We ran LDA on ZrO2:Nb,N (P21/c monoclinic) with 3.12% cation-site Nb and 1.56% anion-site N (unstressed, disorder represented by a single Zr31NbO63N quasirandom cell) (remark: not checked against measurements) and found that its theoretical band gap (counting any defect levels) is 3.20 eV.